DFT results

## SnSr2Ba3S6 in C2, #5
GAM results
remark: doubtful
harmonic average of the effective mass of holes over crystal directions: 1.549 m_e

## Ca2OS in R-3m
DFT-PBEsol results
harmonic average of the effective mass of holes over crystal directions: 0.580 m_e
Hill shear modulus: 49.26 GPa
VRH-averaged elastic modulus E: 122.6 GPa
stiffness matrix element C11: 135.9 GPa
stiffness matrix element C12: 55.36 GPa

## Sr4SbTe2Cl in I4/mmm, #139
DFT (LDA) results
harmonic average of the effective mass of holes over crystal directions: 0.431 m_e

## SnGe2SiO8 in P2/m, #10
DFT-PBEsol results
harmonic average of the effective mass of holes over crystal directions: 1.403 m_e
Hill shear modulus: 128.2 GPa
VRH-averaged elastic modulus E: 324.5 GPa
ν_VRH: 0.266
isotropic aggregate V_P: 8.182 km s⁻¹

## InBN2 in P-4m2, #115
DFT-r2SCAN results
harmonic average of the effective mass of holes over crystal directions: 0.345 m_e

## PtSnS3Se in C2/m, #12
DFT-PBEsol results
harmonic average of the effective mass of holes over crystal directions: 0.722 m_e
Hill shear modulus: 26.90 GPa
VRH-averaged elastic modulus E: 66.75 GPa
ν_VRH: 0.241
isotropic aggregate V_P: 3.627 km s⁻¹

## Al2In3P4Sb in R3m, #160
EV93 results
harmonic average of the effective mass of holes over crystal directions: 0.287 m_e

## SnCaAg2Cl6 in R3, #146
DFT-PBEsol results
remark: doubtful
harmonic average of the effective mass of holes over crystal directions: 1.388 m_e

## Ga2In3As5 in Imm2, #44
DFT-HSE06 results
harmonic average of the effective mass of holes over crystal directions: 0.088 m_e

## IrBa2H5 in I4mm, #107
MS1 results
remark: doubtful
harmonic average of the effective mass of holes over crystal directions: 1.716 m_e

## BaSrCl4 in P4/mmm, 1 + 1 superlattice
DFT-r2SCAN results
remark: doubtful: two programs disagree under PBEsol
harmonic average of the effective mass of holes over crystal directions: 1.162 m_e

## LaK2RbBr6 in R3, #146
DFT (LDA) results
remark: doubtful
harmonic average of the effective mass of holes over crystal directions: 1.286 m_e